Simulation summary

Mo (110), bare, MoO2Cl2 adsorbed on a full inhibitor layer of 1-hexyne (bound by BuCCH → C6H9* + ½ H2; 5.9 per nm²), less one molecule per cell,, 1.54 nm² surface unit cell by optB88-vdW//r2SCAN+rVV10 (remark: not checked against measurements; it binds more strongly between the inhibitors) -> adsorption energy for molecular (undissociated) adsorption, negative if favourable -0.73 eV
ring opening of adsorbed cyclo[CCCCH(O)CH] to CCHCH(O)CC* on Ru(10-15) by rev-vdW-DF2 -> length of the breaking C-C bond at the TS 1.76 Å, TS imaginary mode frequency with a frozen slab (absolute value) 369 cm⁻¹, q_Bader(ads) at the TS -1.54 e, ZPE(TS) − ZPE(reactant state) -0.03 eV
amorphous Si3N4 film surface with NH2 and NH site densities of 4.3 and 4.3 nm⁻², respectively, reaction [C2F3O2]* + HfCp(NMe2)3 → NMe2* + [C2F3O2]Hf(C5H5)(NMe2)2 (HfCp(NMe2)3 = (cyclopentadienyl)tris(dimethylamido)hafnium) at a full inhibitor layer of CF3COOH (bound by CF3COOH + NH2* → C2O2F3* + NH3; 3.4 per nm²), in-plane cell area 1.16 nm², pressure of the gas 10 Pa by transition-state theory on rev-vdW-DF2//r2SCAN+rVV10 (remark: not checked against measurements; a higher saddle may lie on the way; its edge-sharing tetrahedra may be unusually reactive; one patch of a glass that a learned potential made; the slab has a lower form; with estimated vibrations) -> log10(k/s⁻¹) from the adsorbed state at 250 °C -17.9
uncovered GaN (10-10) crystal face, etch step CH3Cl(g) → CH3 (on 1 N) + Cl (on 1 Ga) (CH3Cl breaking its C-Cl bond), 0.99 nm² supercell by HSE06-D3(BJ)//r2SCAN+rVV10 (remark: not checked against measurements) -> E(TS) − E(adsorbed reactants) 1.57 eV, TS energy relative to isolated reactants 0.74 eV, reverse activation energy 3.30 eV
amorphous SiBCN with 8 at.% H (Si28B24N54C8H10 model), reaction Si-C + NH3 → Si-NH2 + H-C of one molecule with one Si-C bond, averaged over 3 representative bonds by r2SCAN on r2SCAN+rVV10 geometries (remark: the same calculation in r2SCAN+rVV10 missed its lab check on reaction energies; the glass is a bond-switching model; this glass's gap and easiest reactions may be those of defects; many such bonds gave no path; at some sites the attacked bond doesn't fully break) -> overall reaction energy from the free gas molecule and guest-free glass to the product (negative if downhill) 3.39 eV
otherwise clean Si0.5Ge0.5(001)-2×1, strained to the lattice of Si (−2.0%), reaction SiH2Cl* → SiH2* + Cl* (decomposition of an adsorbed fragment; the group's Cl moves to a surface Si atom that is three or more bonds from its site, and its Si atom bonds to a surface Ge atom that is two bonds from its site) at the two atoms of one dimer (Si-SiH2Cl and Si-Cl), 2.36 nm² cell by transition-state theory on r2SCAN+rVV10 (remark: this method missed its lab check on barriers; a state with two lone dangling bonds may have a lower, spin-polarized form; one random arrangement of the alloy; the reference surface relaxed to a lower form) -> log k (base 10, s⁻¹), 400 °C 5.6, log k (base 10, s⁻¹), 600 °C 7.1, log k (base 10, s⁻¹), 800 °C 8.0, log k (base 10, s⁻¹), 1000 °C 8.6
diamond cubic Si (#227), lattice vacancy next to an O interstitial defect (V(Si)–O(i)), charge +1, spin 1/2, about C2v symmetry, nucleus: O with 2 Si at 1.71 Å, part of the defect, 3.23 Å from the atom with the most spin by DD-PBE0 on HSE06 geometries -> Fermi contact hyperfine coupling a_iso of ¹⁷O -71.3 MHz, ¹⁷O dipolar hyperfine coupling T (A∥ = a_iso + 2T) -1.25 MHz, eQV_zz/h at the ¹⁷O nucleus -6.52 MHz, net spin within the atom's Voronoi cell 0.057 electrons
N2H4 adsorbed on amorphous HfO2 with 6.7 OH per nm², coverage 0.84 per nm², intact by r2SCAN+rVV10 (remark: one small patch, and a learned potential made the glass) -> shortest bond from adsorbate N to surface Hf 2.48 Å, shortest O-H···N hydrogen bond length, from surface H to acceptor N 1.96 Å, maximum adsorption-induced N–H bond length change 0.011 Å, largest-magnitude change in N-N bond length on adsorption (signed) 0.009 Å
substitutional nitrogen impurity (N_O) in an amorphous oxide of In and Ga in the atomic ratio 1:2, in place of an O atom that had two Ga neighbors at 1.84 and 1.88 Å and one In neighbor at 2.17 Å by HSE (remark: a learned potential made the glass; not checked against measurements, and a related check on crystals missed; one site in one model) -> O vacancy filling energy relative to ½N2 (q = 0 empty, q = -1 filled, E_F at the CBM, negative if exothermic) -0.41 eV, O vacancy filling energy relative to ½N2 (q = +2 empty, q = -1 filled, E_F at the CBM, negative if exothermic) 0.94 eV
low-density amorphous InGaZnO4 (4.75 g/cm³), Zn atom (bonded to 4 O; 3.74 Å from the defect) at interstitial H (charge -1; as a hydroxyl; nearest metals Ga at 2.4 Å, Zn at 2.6 Å, In at 2.8 Å, Zn at 3.3 Å and Zn at 3.4 Å) by HSE06 on r2SCAN geometries (remark: such values missed their lab check; a learned potential made the glass; metals trap two of the electrons, and in HSE06 such forms are almost never as stable as charge +1; includes a lasting rearrangement of the glass) -> ⁶⁷Zn quadrupolar coupling constant C_Q -9.7 MHz
Cu (111), bare, bis(cyclopentadienyl)ruthenium adsorbed, 0.88 nm² surface unit cell by transition-state theory on rev-vdW-DF2//r2SCAN+rVV10 (remark: this method missed its lab check on desorption) -> Arrhenius activation energy for molecular desorption (250 °C) 0.47 eV, log10 of the rate constant for non-dissociative desorption in s⁻¹ at 150 °C 10.3, log10 of the rate constant for non-dissociative desorption in s⁻¹ at 250 °C 11.4, log10 of the rate constant for non-dissociative desorption in s⁻¹ at 350 °C 12.1, log10 of the rate constant for non-dissociative desorption in s⁻¹ at 450 °C 12.6
glassy phosphosilicate network of composition Si32P4O74 with 0.125 P atoms per Si, reaction Si-O + HF → Si-F + H-O of one molecule with one Si-O bond, one scissile bond of 1.63 Å selected for a low-lying transition state, with 4 O around the target Si and 2 Si around the leaving O, whose other bond is at 127° to it by r2SCAN on r2SCAN+rVV10 geometries (remark: not checked against measurements; the glass is a bond-switching model) -> encounter complex energy relative to the infinitely separated molecule and glass -0.34 eV